First-principles data

According to HSE06 on r2SCAN geometries, a Ga atom (with a share of the trapped electrons; neighbours O at 1.96, 2.05 and 2.11 Å; nearest metal Zn at 2.54 Å; 3.35 Å from the defect) at an O vacancy (charge 0; the missing O was bonded to 2 Ga and 1 Zn; nearest metals Ga at 1.1 Å, Zn at 2.1 Å, Ga at 2.8 Å, Ga at 3.0 Å and Ga at 3.2 Å) in amorphous InGaZnO₄ (remark: such values missed their lab check; a learned potential made the glass) has a ⁷¹Ga NMR quadrupolar coupling parameter C_Q of -32.1 MHz and an EFG tensor asymmetry of 0.52. At the HSE06 on r2SCAN geometries level, a Ga atom (bonded to 4 O; 3.98 Å from the defect) at interstitial H (charge -1; as a hydroxyl; nearest metals In at 2.5 Å, In at 2.7 Å, In at 2.7 Å, In at 2.7 Å and In at 2.8 Å) in a-In-Ga-O (cation ratio In:Ga = 3:1) (remark: such values missed their lab check; a learned potential made the glass; it may ionize in a larger cell; metals trap two of the electrons, and in HSE06 such forms are almost never as stable as charge +1) shows a ⁷¹Ga NMR quadrupolar coupling parameter C_Q of -18.7 MHz. According to LAK on r2SCAN geometries, a Ga atom (neighbours O at 1.79, 1.80, 1.93 and 1.96 Å; nearest metal Ga at 3.05 Å; 2.15 Å from the defect) at an O vacancy (charge +2; the missing O was bonded to 1 In and 2 Ga; nearest metals In at 1.9 Å, Ga at 2.0 Å, Ga at 2.1 Å, In at 3.3 Å and In at 3.4 Å) in a-In-Ga-O (cation ratio In:Ga = 1:2) (remark: such values missed their lab check; a learned potential made the glass; includes a lasting rearrangement of the glass; the sign means little, as η is near 1) has a ⁷¹Ga NMR quadrupolar coupling parameter C_Q of 28.3 MHz and an EFG tensor asymmetry of 0.90. At the r²SCAN level, a Ga atom (bonded to 4 O; 3.30 Å from the defect) at an O vacancy holding two H (charge 0; as two H on metals; the missing O was bonded to 3 Ga; nearest metals Ga at 1.6 Å, Ga at 2.2 Å, Ga at 3.1 Å, Zn at 3.2 Å and Ga at 3.3 Å) in a-Ga-Zn-O (cation ratio Ga:Zn = 2:1) (remark: such values missed their lab check; a learned potential made the glass) shows a ⁷¹Ga NMR quadrupolar coupling parameter C_Q of -13.4 MHz and an EFG tensor asymmetry of 0.36. At the LAK on r2SCAN geometries level, a Ga atom (bonded to 4 O at 1.81 to 1.87 Å) in amorphous In-Ga-Zn oxide (In:Ga:Zn = 3:2:1) (defect-free, quenched sample 1) (remark: such values missed their lab check; a learned potential made the glass) shows a ⁷¹Ga NMR quadrupolar coupling parameter C_Q of -15.4 MHz. At the HSE06 on r2SCAN geometries level, a Ga atom (bonded to 4 O; 3.75 Å from the defect) at an O vacancy holding one H (charge -1; as H on metal; the missing O was bonded to 3 Ga; nearest metals Ga at 1.6 Å, In at 1.8 Å, Ga at 2.1 Å, Ga at 3.1 Å and Ga at 3.4 Å) in a-In-Ga-O (cation ratio In:Ga = 1:5) (remark: such values missed their lab check; a learned potential made the glass; metals trap two of the electrons, and in HSE06 such forms are almost never as stable as charge +1; the sign means little, as η is near 1) shows a ⁷¹Ga NMR quadrupolar coupling parameter C_Q of 18.3 MHz. At the LAK on r2SCAN geometries level, a Ga atom (bonded to 4 O; 3.50 Å from the defect) at interstitial H (charge -1; as H on metal; nearest metals Ga at 1.5 Å, Ga at 2.9 Å, Ga at 2.9 Å, Ga at 3.0 Å and Ga at 3.3 Å) in amorphous Ga₂O₃ (remark: such values missed their lab check; a learned potential made the glass; usually not the lowest form at this charge; the sign means little, as η is near 1) shows a ⁷¹Ga NMR quadrupolar coupling parameter C_Q of 13.1 MHz. According to LAK on r2SCAN geometries, a Ga atom (bonded to 4 O; 3.74 Å from the defect) at interstitial H (charge -1; as H on metal; nearest metals Ga at 1.6 Å, Ga at 2.5 Å, Ga at 2.8 Å, Ga at 3.0 Å and Ga at 3.3 Å) in amorphous Ga-Zn oxide (Ga:Zn = 5:1) (remark: such values missed their lab check; a learned potential made the glass; usually not the lowest form at this charge) has a ⁷¹Ga NMR quadrupolar coupling parameter C_Q of -18.0 MHz. According to r²SCAN, a Ga atom (bonded to 4 O; 2.80 Å from the defect) at interstitial H (charge -1; as a hydroxyl; nearest metals Zn at 2.4 Å, Zn at 2.4 Å, Zn at 2.6 Å, Ga at 2.7 Å and Ga at 2.8 Å) in a-InGaZnO (In:Ga:Zn = 1:3:6) (remark: such values missed their lab check; a learned potential made the glass; metals trap two of the electrons, and in HSE06 such forms are almost never as stable as charge +1; includes a lasting rearrangement of the glass) has a ⁷¹Ga NMR quadrupolar coupling parameter C_Q of 16.8 MHz and an EFG tensor asymmetry of 0.78. At the HSE06 on r2SCAN geometries level, a Ga atom (bonded to 4 O; 3.58 Å from the defect) at interstitial H (charge +1; as a hydroxyl; nearest metals Zn at 2.5 Å, Zn at 2.7 Å, Zn at 2.8 Å, In at 2.9 Å and Ga at 3.6 Å) in a-InGaZnO (In:Ga:Zn = 4:2:3) (remark: such values missed their lab check; a learned potential made the glass) shows a ⁷¹Ga NMR quadrupolar coupling parameter C_Q of 16.8 MHz. According to HSE06 on r2SCAN geometries, a Ga atom (bonded to 4 O; 2.75 Å from the defect) at interstitial H (charge -1; as a hydroxyl; nearest metals Ga at 2.4 Å, Zn at 2.5 Å, Zn at 2.5 Å, In at 2.6 Å and Ga at 2.8 Å) in a-InGaZnO (In:Ga:Zn = 1:2:1) (remark: such values missed their lab check; a learned potential made the glass; metals trap two of the electrons, and in HSE06 such forms are almost never as stable as charge +1) has a ⁷¹Ga NMR quadrupolar coupling parameter C_Q of 27.5 MHz. According to r²SCAN, a Ga atom (bonded to 4 O; 3.80 Å from the defect) at an O vacancy holding two H (charge +2; as one H on metal and a hydroxyl; the missing O was bonded to 1 In and 3 Zn; nearest metals Zn at 2.0 Å, Zn at 2.0 Å, In at 2.1 Å, Zn at 2.4 Å and Zn at 3.6 Å) in a-InGaZnO (In:Ga:Zn = 1:1:2) (remark: such values missed their lab check; a learned potential made the glass) has a ⁷¹Ga NMR quadrupolar coupling parameter C_Q of -14.6 MHz and an EFG tensor asymmetry of 0.68. According to LAK on r2SCAN geometries, a Ga atom (bonded to 4 O; 3.95 Å from the defect) at interstitial H (charge -1; as a hydroxyl; nearest metals Zn at 2.6 Å, In at 2.6 Å, In at 2.7 Å, Ga at 3.0 Å and Ga at 3.1 Å) in a-InGaZnO (In:Ga:Zn = 1:3:2) (remark: such values missed their lab check; a learned potential made the glass; metals trap two of the electrons, and in HSE06 such forms are almost never as stable as charge +1) has a ⁷¹Ga NMR quadrupolar coupling parameter C_Q of -23.7 MHz. According to r²SCAN, a Ga atom (with a share of the trapped electrons; neighbours O at 1.90, 1.92 and 1.94 Å; nearest metal Ga at 2.55 Å; 2.93 Å from the defect) at interstitial H (charge -1; as a hydroxyl; nearest metals Zn at 2.5 Å, Zn at 2.7 Å, Zn at 2.8 Å, Ga at 2.9 Å and Ga at 3.0 Å) in amorphous Ga-Zn oxide (Ga:Zn = 1:2) (remark: such values missed their lab check; a learned potential made the glass; it may ionize in a larger cell; metals trap two of the electrons, and in HSE06 such forms are almost never as stable as charge +1) has a ⁷¹Ga NMR quadrupolar coupling parameter C_Q of -15.7 MHz and an EFG tensor asymmetry of 0.53. At the r²SCAN level, a Ga atom (bonded to 4 O at 1.84 to 1.88 Å) in a-InGaZnO (In:Ga:Zn = 2:3:1) (defect-free, melt-quenched sample 2) (remark: such values missed their lab check; a learned potential made the glass) shows a ⁷¹Ga NMR quadrupolar coupling parameter C_Q of 13.2 MHz and an EFG tensor asymmetry of 0.59. At the HSE06 on r2SCAN geometries level, a Ga atom (bonded to 4 O; 3.45 Å from the defect) at interstitial H (charge -1; as a hydroxyl; nearest metals Ga at 2.7 Å, In at 2.7 Å, In at 2.8 Å, In at 2.9 Å and In at 3.1 Å) in a-InGaZnO (In:Ga:Zn = 2:2:1) (remark: such values missed their lab check; a learned potential made the glass; metals trap two of the electrons, and in HSE06 such forms are almost never as stable as charge +1; the sign means little, as η is near 1) shows a ⁷¹Ga NMR quadrupolar coupling parameter C_Q of 16.9 MHz. According to LAK on r2SCAN geometries, a Ga atom (bonded to 5 O at 1.84 to 2.28 Å) in amorphous In-Ga-Zn oxide (In:Ga:Zn = 2:1:2) (defect-free, quenched sample 4) (remark: such values missed their lab check; a learned potential made the glass) has a ⁷¹Ga NMR quadrupolar coupling parameter C_Q of -22.1 MHz. At the LAK on r2SCAN geometries level, a Ga atom (bonded to 4 O; 3.97 Å from the defect) at interstitial H (charge +1; as a hydroxyl; nearest metals Ga at 2.3 Å, Ga at 2.3 Å, Ga at 2.5 Å, Ga at 2.9 Å and In at 3.2 Å) in a-In-Ga-O (cation ratio In:Ga = 1:1) (remark: such values missed their lab check; a learned potential made the glass; the sign means little, as η is near 1) shows a ⁷¹Ga NMR quadrupolar coupling parameter C_Q of 12.0 MHz. At the LAK on r2SCAN geometries level, a Ga atom (bonded to 4 O; 3.39 Å from the defect) at interstitial H (charge -1; as H on metal; nearest metals Zn at 1.6 Å, Ga at 1.8 Å, Ga at 2.7 Å, Ga at 3.4 Å and Ga at 3.4 Å) in a-InGaZnO (In:Ga:Zn = 1:4:1) (remark: such values missed their lab check; a learned potential made the glass; usually not the lowest form at this charge) shows a ⁷¹Ga NMR quadrupolar coupling parameter C_Q of 11.2 MHz. At the HSE06 on r2SCAN geometries level, a Ga atom (bonded to 4 O at 1.83 to 1.90 Å) (the lower in coupling of 2 such) in a-InGaZnO (In:Ga:Zn = 3:1:2) (defect-free, melt-quenched sample 7) (remark: such values missed their lab check; a learned potential made the glass) shows a ⁷¹Ga NMR quadrupolar coupling parameter C_Q of 13.3 MHz. According to HSE06 on r2SCAN geometries, a Ga atom (bonded to 4 O; 2.53 Å from the defect) at an O vacancy holding two H (charge +2; as one H on metal and a hydroxyl; the missing O was bonded to 3 In and 1 Ga; nearest metals In at 2.2 Å, In at 2.2 Å, In at 2.3 Å, Ga at 2.4 Å and In at 3.1 Å) in a-InGaZnO (In:Ga:Zn = 4:1:1) (remark: such values missed their lab check; a learned potential made the glass) has a ⁷¹Ga NMR quadrupolar coupling parameter C_Q of 18.9 MHz. At the HSE06 on r2SCAN geometries level, a Ga atom (bonded to 4 O; 3.32 Å from the defect) at an O vacancy (charge 0; the missing O was bonded to 3 In and 1 Zn; nearest metals In at 1.8 Å, In at 2.0 Å, Zn at 2.1 Å, In at 2.6 Å and Ga at 3.3 Å) in a-InGaZnO (In:Ga:Zn = 2:1:1) (remark: such values missed their lab check; a learned potential made the glass; the sign means little, as η is near 1) shows a ⁷¹Ga NMR quadrupolar coupling parameter C_Q of 10.6 MHz.